Computed values

Compound; Space group; Theory; Result
MnPO4F; P-1; r²SCAN+U; "mean on site force constant (Mn) 488 N/m; mean on site force constant (P) 912 N/m; mean on site force constant (O) 352 N/m; mean on site force constant (F) 153 N/m"
Cr2As; P-62m; r²SCAN; formation energy -0.18 eV/atom